Computed values

crystal; space group; theory; result
tetragonal ScMnNS; P4/mmm; hybrid DFT (HSE06); "near-Fermi-level density of states (DOS, window half-width ≈ 0.2 eV) 0.087 states/eV per atom; spin polarization near the Fermi level 14.80 %; max. atomic spin moment m_s 4.384 μB"
tetragonal CsCuC2; P4/mmm; DFT (LDA); calculated band gap E_g 1.73 eV
monoclinic ZnSi2O5; C2/c; DFT (r2SCAN); electron effective mass 0.43 m_e
tetragonal WRu8; I4/mmm; PET-OMat-S (machine-learned potential); "Hill shear modulus 150.2 GPa; VRH Young's modulus 383.8 GPa; c11 528.9 GPa; c12 108.7 GPa; c13 227.1 GPa; c33 406.3 GPa"